| compound | space group | case | theory | computed smallest direct gap [eV] |
|---|---|---|---|---|
| defect chalcopyrite cadmium gallium telluride | I-4 | +2% isotropic strain within the (100) plane | HSE06@PBE | 1.709 |